Relaxed structures from a DFT study of an N dangling bond (backed by two Si) near the interface of nitrided SiO2 on Si0.75Ge0.25(110) strained to Si

They can include metastable forms and reference structures, such as a clean host or a free molecule. Learned potentials proposed many of the starting structures, and made any amorphous part.

A reaction's end (Ge24H5N8O68Si131, charge -1), relaxed in HSE06:
236
Lattice="10.8886 0 0 0 11.5491 0 -0.7137 -0.4219 31.6983" pbc="T T T"
N 3.84 2.275 0.159
Si 1.374 7.782 0.537
Si 2.518 5.637 0.696
Si 7.719 1.805 0.868
Si 6.727 7.535 0.947
Si 2.822 9.562 0.895
Si 6.522 11.371 0.935
Si 2.491 1.942 1.047
Si 8.005 5.568 0.959
Si 1.32 11.42 0.968
Si 1.088 3.836 1.105
Si 6.533 3.777 1.103
Si 7.979 9.508 1.063
Ge 10.825 7.638 2.633
Si 9.309 1.802 2.705
Si 3.783 5.733 2.747
Si 9.374 5.717 2.847
Ge 5.312 7.551 2.879
Si 3.968 9.514 2.908
Si 9.392 9.558 2.914
Si 5.205 11.46 2.889
Si 10.761 11.47 2.865
Si 3.759 1.762 2.995
Ge 5.093 3.743 2.958
Si 10.62 3.755 2.963
Si 7.95 1.828 4.671
Si 2.506 5.687 4.728
Si 1.151 7.586 4.74
Si 1.158 3.762 4.822
Si 6.625 3.776 4.798
Si 8.004 5.695 4.779
Ge 2.526 9.519 4.811
Ge 7.987 9.53 4.847
Si 6.59 11.478 4.784
Si 6.627 7.57 4.859
Si 1.098 11.434 4.859
Ge 2.486 1.795 4.957
Ge 9.285 1.803 6.68
Si 5.306 3.78 6.743
Si 3.901 5.67 6.657
Si 9.331 5.712 6.716
Si 10.69 7.615 6.697
Ge 10.705 3.776 6.775
Si 5.248 7.597 6.756
Si 3.914 9.525 6.768
Si 9.322 9.509 6.818
Si 5.296 11.424 6.766
Si 10.662 11.41 6.767
Ge 3.934 1.831 6.88
Ge 2.534 5.676 8.636
Si 1.15 7.623 8.641
Ge 1.162 -0.106 8.711
Si 7.953 1.811 8.678
Si 1.165 3.725 8.737
Si 6.609 3.73 8.679
Ge 7.964 5.688 8.672
Si 6.573 7.624 8.708
Si 2.552 9.499 8.687
Si 7.971 9.513 8.739
Si 6.625 11.431 8.706
Si 2.532 1.84 8.799
Si 9.313 1.804 10.61
Si -0.179 3.694 10.649
Ge 5.239 3.747 10.635
Si 3.889 5.705 10.597
Si -0.157 7.645 10.617
Si 5.24 7.605 10.64
Si 3.85 9.481 10.646
Si -0.212 -0.109 10.669
Ge 5.231 -0.12 10.674
Si 3.842 1.818 10.725
Ge 9.378 5.678 10.655
Si 9.332 9.521 10.658
Si 7.95 1.8 12.531
Ge 2.492 5.681 12.527
Si 1.176 -0.12 12.574
Si 1.151 3.696 12.579
Si 6.603 3.699 12.584
Ge 7.945 5.672 12.633
Si 1.127 7.642 12.587
Si 6.555 7.607 12.583
Si 2.534 9.521 12.59
Ge 7.971 9.517 12.637
Si 6.589 -0.088 12.657
Si 2.531 1.79 12.669
Ge -0.169 -0.149 14.543
Ge 9.287 1.805 14.498
Si -0.232 3.75 14.464
Si 5.239 3.668 14.48
Ge 3.935 5.657 14.488
Si -0.216 7.6 14.532
Si 5.263 7.65 14.527
Si 3.903 9.561 14.515
Si 5.295 -0.115 14.642
Si 3.87 1.766 14.624
Si 9.343 5.673 14.567
Si 9.316 9.494 14.621
Si 1.111 3.725 16.349
Si 6.534 3.692 16.4
Si 2.501 5.594 16.367
Ge 1.278 7.62 16.401
Si 6.666 7.666 16.415
Si 2.586 9.598 16.447
Si 2.427 1.815 16.51
Ge 7.928 1.785 16.523
Ge 7.91 5.644 16.498
Si 1.11 -0.131 16.556
Si 8.075 9.519 16.626
Si 6.582 -0.201 16.67
Si 3.92 5.637 18.177
Si 5.215 7.562 18.203
Si 5.207 3.711 18.3
Si -0.159 3.776 18.289
Si 9.44 5.704 18.308
Si 3.739 1.78 18.447
Si 9.345 1.871 18.43
Si -0.008 7.509 18.368
Si 3.799 9.38 18.445
Si -0.248 -0.069 18.525
Si 5.068 -0.107 18.552
Si 9.48 9.384 18.586
O 0.938 3.976 19.517
O 6.326 4 19.511
O 3.192 5.843 19.639
O 2.742 8.896 19.629
H 8.496 1.931 19.651
O 5.941 7.456 19.671
O 0.711 0.234 19.826
O 9.066 5.928 19.92
O 8.615 9.035 19.949
N 0.649 7.093 19.974
O 5.615 0.4 20.076
N 3.149 1.408 20.103
Si 1.859 8.069 20.732
Si 1.653 1.048 20.846
Si 4.606 1.287 21.04
Si 10.282 6.345 20.95
Si 1.041 3.919 21.14
Si 5.99 4.034 21.104
Si 3.441 5.684 21.233
Si 5.909 7.132 21.248
O 4.94 2.844 21.309
O 0.895 2.345 21.486
N 5.184 5.544 21.517
Si 8.53 8.465 21.471
O 1.119 9.241 21.577
O 2.505 4.429 21.652
O 7.418 7.321 21.713
N -0.227 4.89 21.814
O 7.317 3.556 21.912
N 2.826 7.166 21.892
O 9.826 7.585 21.899
O 1.993 0.115 22.105
O 5.139 8.291 22.081
O 8.266 9.776 22.348
O 4.663 0.666 22.52
O 8.237 0.913 22.534
Si 1.71 10.215 22.715
Si 7.797 2.427 23.001
Si 3.807 8.124 22.984
O 3.084 9.542 23.24
Si 8.032 11.026 23.32
Si 9.998 4.514 23.38
O 9.166 3.108 23.56
Si 5.502 0.756 23.904
O 6.474 2.102 23.941
O 8.963 5.659 23.851
O 0.657 10.383 23.887
O 6.527 11.046 23.922
O 0.457 4.484 24.282
O 4.228 7.569 24.444
O 9.048 10.825 24.543
O 6.729 6.826 24.736
O 4.411 0.658 25.098
Si -0.349 10.597 25.102
Si 8.143 6.152 25.165
Si 5.315 6.987 25.507
O 0.762 6.8 25.647
Si 0.907 5.168 25.672
O 0.027 0.404 25.901
O 4.788 5.542 25.935
O 9.026 7.294 25.879
O -0.223 9.289 26.047
O 2.381 4.633 26.056
H 7.878 5.018 26.057
Si -0.395 7.713 26.383
Si 4.131 -0.082 26.52
O 5.079 10.184 26.549
O -0.239 4.699 26.709
Si 3.802 4.701 26.87
O 5.536 7.769 26.912
O 2.632 10.931 26.873
O 4.616 3.32 27.098
Si -0.433 0.752 27.415
O 8.974 0.101 27.564
O 4.579 0.863 27.724
O -0.453 2.325 27.717
Si 5.644 9.189 27.676
O 7.177 9.627 27.933
O -0.331 7.46 27.974
Si -0.175 3.872 28.083
O 3.533 5.355 28.323
Si 1.919 10.647 28.326
O 0.619 0.036 28.403
Si 4.775 2.314 28.366
O 1.51 9.106 28.598
Si 8.233 10.646 28.594
O 1.285 4.085 28.708
O 9.637 4.524 29.094
O 4.805 9.213 29.079
O 6.171 2.225 29.173
Si 0.665 7.843 29.19
O 9.382 9.741 29.266
O 3.625 2.757 29.38
Si 2.305 5.159 29.378
O 1.662 6.627 29.475
O 2.952 11.01 29.517
O 7.499 0.015 29.693
O 8.545 2.457 30.024
Si 7.24 1.535 30.197
H 1.081 1.662 30.231
Si 3.996 10.02 30.264
H 0.359 1.593 30.395
Si 9.107 3.893 30.484
N -0.096 8.037 30.736
Si 9.71 9.373 30.8
Si 3.567 3.14 30.971
N 2.652 4.649 30.964
O 8.08 4.905 31.209
O 5.029 10.847 31.179
O 3.141 9.077 31.277
O 5.073 3.644 31.373
H 5.134 7.146 31.445
O -0.579 3.572 31.477
O 8.314 9.001 31.497
O -0.512 10.689 31.472
